| crystal | system | method | remark | Ta 4f7/2 binding energy shift relative to Ta bonded to 5 Cl in gas-phase TaCl5 [eV] |
|---|---|---|---|---|
| dehydrated amorphous SiO2 surface exposing strained silicon atoms and bearing 1.4 free OH groups per square nanometer | Ta atom (bonded to 5 Cl, and to O of the surface) of intact adsorbed TaCl5, θ = 0.69 nm⁻² | HSE06 ΔSCF on r2SCAN+rVV10 geometries | not checked against measurements; one small patch, and a learned potential made the glass; the surface is metastable, as it has a lower form; at best metastable, as a reacted form is lower; a bond of the surface opens; less sure for a transition metal in a compound | -2.28 |